Simulation summary

layer of (001)-oriented m-HfO2 with an amorphous SiO2 underlayer, Hf atom (bonded to 5 O at 1.96 to 2.17 Å; 6.1 Å from the defect's centre; 1.2 Å into the monoclinic HfO2 from the interface) at an O vacancy with added 2 H (charge +4; 0.5 Å into the amorphous SiO2 from the interface) in a stack; r2SCAN ΔSCF on HSE06 geometries (remark: atoms' shifts narrowly missed their lab check; one small model of the interface; atoms move off their sites; the passivant doesn't stay bonded at the defect; a final state kept from drawing electrons into an empty level; the frozen core made Hf's shifts 21% too large in test molecules); Hf 4f core-level shift relative to the same atom in the defect-free structure: 0.99 eV